low-density amorphous InGaZnO4 (4.75 g/cm³), O atom (bonded to 2 In and 2 Zn; to 1 In and 2 Zn without the defect; 3.63 Å from the defect) at an O vacancy (charge 0; the missing O was bonded to 3 In; nearest metals In at 1.9 Å, In at 2.1 Å, In at 2.4 Å, Ga at 3.3 Å and Ga at 3.6 Å); LAK on r²SCAN geometries (remark: such values missed their lab check; a learned potential made the glass); C_Q(¹⁷O) -2.11 MHz